formula; symmetry; case; functional; remark; result; experiment
TaRh; Cmcm; -; PET-MAD-S 1.6 (machine-learned potential); -; E_form -0.52 eV atom⁻¹; -
Cr1 Pt4 V1; Pmmm; +3% uniaxial strain along [010]; r²SCAN; doubtful; "unit-cell edge length a 2.751 angstrom; b-axis length 3.883 angstrom; unit cell dimension c 8.274 angstrom; ρ 16.60 g cm⁻³; ⟨d_NN⟩ 2.710 angstrom; shortest Pt–neighbor distance in the first coordination shell 2.676 angstrom"; -
Ca1 Cu1 O2; C2/m; on the lattice of CaAuO2; MACE-MPA-0 (machine-learned potential); -; maximum zone-centre phonon frequency ω_max of the modelled cell 547.7 cm^-1; -
ZnSiAs2 (zinc silicon diarsenide); I-42d; on the lattice of ZnSiP2; M06-SX; -; computed direct gap E_g,dir 1.501 eV; unstrained ZnSiAs2 (I-42d): smallest direct gap 2.13 eV (300 K, A transition, electroreflectance)
alpha-rubidium azide; -; -; GGA-PBEsol; -; average volume per atom 18.3 Å3/atom; -
BeZn2Se3; Imm2; -; optPBE-vdW; -; average volume per atom 21.6 Å3/atom; -
Ba3 Bi2 Fe1 O9; P-3m1; -; HSE; -; lowest optical-branch frequency at the BZ center (negative for an imaginary mode) 68.42 cm^-1; -
AgAu2Al; Cm; -; GGA-PBEsol; doubtful: it relaxed to a cell whose proportions differ from the given one's by over 8%; E_form -0.24 eV atom⁻¹; -